[r2SCAN+rVV10] monoclinic P2 S5 (#15): electron mass (at 11° from [10−1]) = 1.4 m_e, electron mass (at 5° from [101]) = 1.8 m_e, electron mass (along b) = 4.3 m_e
[DFT-r2SCAN] LaTiVO6 (P3): electron mass (in the ab plane) = 15 m_e, electron mass (along c) = 26 m_e
[DFT-r2SCAN] trigonal Cs3 F9 Hg2 Sr1 (#164): electron mass (in the ab plane) = 0.49 m_e, electron mass (along c) = 0.76 m_e
[DFT-r2SCAN] Na2HBO2 (Cmcm): electron mass (along b) = 0.67 m_e, electron mass (along c) = 1.3 m_e, electron mass (along a) = 1.8 m_e